Computed values

Task: estimate the transition-state theory on ωB97M-V//r2SCAN+rVV10 with a CCSD(T) cluster correction result for the etch step (*O)2Si(OH)2 + HF(g) + NH3(g) → (*O)SiF(OH)2 + *OH + NH3(g) (HF breaking the Si-O back bond, with NH3 as the proton's relay) on hydroxylated α-quartz SiO2(0001) surface with a geminal silanol density of 9.7 OH/nm² (1.44 nm² cell) (remark: r2SCAN+rVV10 missed its lab check on barriers; a lower path may exist; the products lie above the transition state).
Answer: log10 of the surface reaction rate constant in s⁻¹ at 25 °C, from the adsorbed state -14.9, log10 of the surface reaction rate constant in s⁻¹ at 250 °C, from the adsorbed state -3.6 and log10 of the surface reaction rate constant in s⁻¹ at 600 °C, from the adsorbed state 2.4

Q: What does transition-state theory on rev-vdW-DF2//r2SCAN+rVV10 give for the reaction H* + H* → H2(g) (recombinative desorption) at facing atoms of two dimer rows (Si-H and Si-H) on H/Si(001)-(2×1) (2.36 nm² cell) (remark: r2SCAN+rVV10 missed its lab check on barriers)?
A: The log10 k (k in s⁻¹) at 400 °C is -3.2, the log10 k (k in s⁻¹) at 600 °C is 0.7, the log10 k (k in s⁻¹) at 800 °C is 3.1 and the log10 k (k in s⁻¹) at 1000 °C is 4.8.

Task: estimate the transition-state theory on r2SCAN+rVV10 result for the reaction AsH3(g) → AsH2* + H* (dissociative adsorption; AsH2 goes to the Si atom and H to the Ge atom) at the two atoms of one dimer (bare Si and bare Ge) on clean Si(001)-(2×1) surface (2.36 nm² cell) (remark: this method missed its lab check on barriers).
Answer: log10 of the surface reaction rate constant in s⁻¹, starting from the adsorbed state, at 800 °C 9.6 and log10 of the surface reaction rate constant in s⁻¹, starting from the adsorbed state, at 1000 °C 10.1